m-HfO2, Fe interstitial (Fe_i), most favourable atomic arrangement for each defect charge; HSE06 (remark: the supercell may bias an open shell's anisotropy; not checked against measurements); lowest principal value of the elastic dipole (positive if it expands the crystal) (charge +3, Fermi level at the valence band top): 3.1 eV; middle principal value of the elastic dipole (positive if it expands the crystal) (charge +3, Fermi level at the valence band top): 11.6 eV; highest principal value of the elastic dipole (positive if it expands the crystal) (charge +3, Fermi level at the valence band top): 18.4 eV
zinc blende SiGe (F-43m), H-Sn pair (H_i–Sn_Ge), an ordered alloy, charge 0, spin 1/2, about C3v symmetry, nucleus: H with 1 Si at 1.56 Å, part of the defect, 4.41 Å from the atom with the most spin; HSE06 (remark: this charge is never the stable one; sensitive to the k-mesh; rough, as it's sensitive to the k-mesh); principal ¹H hyperfine value (smallest in size): 126 MHz; principal ¹H hyperfine value (middle in size): 126 MHz; principal ¹H hyperfine value (largest in size): 127 MHz